HfAu4Ga intermetallic (Cmmm, #65) | PBEsol+SOC | D(E) averaged from about 0.2 eV below to about 0.2 eV above E_F 0.240 states/eV per atom